HSE06 on r2SCAN geometries predicts that 1/2[1-10](111) slip in GaAs in F-43m (in the shuffle set) (remark: not checked against measurements; the cell has little or no gap) has an unstable stacking fault energy γ_usf with relaxation only normal to the slip plane of 1347 mJ/m².
DFT (LDA) predicts that SrZrO3 in its perovskite form ((001) film at -3% biaxial strain, space group P21/m) (remark: not checked against measurements) has an E(strained) − E(stress-free) of 120.2 meV per formula unit and a mean biaxial stress (negative if compressive) of -9.8 GPa.
hybrid DFT (HSE06) gives wurtzite GaN doped with 25% Fe on the cation sites (stress-free, one quasi-random Ga36Fe12N48 cell) (remark: not checked against measurements; an electronic state is unsure) a longitudinal acoustic velocity along c (open circuit) of 7.90 km s⁻¹.
LAK on r2SCAN geometries predicts that an O atom (bonded to 2 Ga and 1 Zn; 3.89 Å from the defect) at interstitial H (charge -1; as a hydroxyl; nearest metals Zn at 2.3 Å, Zn at 2.6 Å, In at 2.9 Å, In at 3.0 Å and In at 3.3 Å) in amorphous InGaZnO4 of low density (5.24 g/cm³) (remark: such values missed their lab check; a learned potential made the glass; metals trap two of the electrons, and in HSE06 such forms are almost never as stable as charge +1) has a ¹⁷O quadrupole coupling constant (C_Q) of 4.04 MHz.